Mg5La2Y in I4/mmm by PET-MAD-S 1.6 (machine-learned potential) -> bulk modulus 31 GPa
Ga$_{6}$AuY in P4/mmm, neutral C$_\text{i}$ defect, 32-atom cell by PBEsol -> density of states within about 0.4 eV of the Fermi level 0.335 states/eV per atom